First-principles data

a free-standing (100) film of 8 cation layers cut from tetragonal (P42/nmc) HfO2, indexed on a 3.6 × 3.6 × 5.2 Å cell, with 3 HF taken up on each face per 37 Å² cell / LDA on r²SCAN+rVV10 geometries (remark: not checked against measurements; it may have no barrier to the lower form; rough, as the bare film leaves this phase; only metastable) / total-energy change on adsorption per HF added to the pristine slab (negative if stabilizing): -1.907 eV
isolated slab with 4 metal-atom layers built from bulk P42/nmc ZrO2 in the (110) orientation, indexed on a 3.6 × 3.6 × 5.2 Å cell, with 2 H2O taken up on each face per 26 Å² cell / PBEsol on r²SCAN+rVV10 geometries (remark: the same calculation in r2SCAN+rVV10 missed its lab check; the bare film was held to its symmetry) / total-energy change on adsorption per H2O added to the pristine slab (negative if stabilizing): -1.918 eV
a free-standing (001) film of 4 cation layers cut from polar orthorhombic (Pca21) Hf0.5Zr0.5O2, polar axis c, Hf and Zr in alternate planes, with 1 × (F⁻ added on the positive face and O replaced by F on the negative face) per 26 Å² cell / r²SCAN+rVV10 (remark: not checked against measurements; rough, as the bare film leaves this phase) / reaction energy ΔEr of the bare film with HF, releasing H2O, per pair of charges placed on the faces (negative if exothermic): -1.772 eV
unsupported (0001) nanosheet of 4 cation layers taken from the wurtzite polymorph of AlN (P6_3mc), 2×2 cell, with 1 × (N³⁻ added on the positive face and N³⁻ taken off on the negative face) per 33 Å² cell / r²SCAN+rVV10 (remark: not checked against measurements; unsure, as the film's gap is nearly or fully closed in r2SCAN+rVV10; rough, as the bare film leaves this phase) / energy change relative to the bare film per pair of surface charges added (negative = favorable): 4.663 eV